crystal	symmetry	system	theory	partial charge q from Bader analysis of one O atom 2.0 Å away from the defect center, the lower in signed value of 2 types there [e]	Bader charge on a single O atom at 2.0 Å from the defect centre, the higher of 2 distinct values there [e]	Bader charge of one O atom 2.1 Å from the defect center [e]	Bader charge of one O atom 2.4 Å from the defect center [e]	Bader charge of one Hf atom 2.6 Å from the defect center [e]	Bader charge of one Hf atom 2.7 Å from the defect center [e]
monoclinic HfO2	P21/c	F on O's site next to Sn on Hf's site, charge +1, on the O site with 3 Hf at 2.04 to 2.14 Å	DFT-r2SCAN	-1.34	-1.28	-1.29	-1.34	2.65	2.67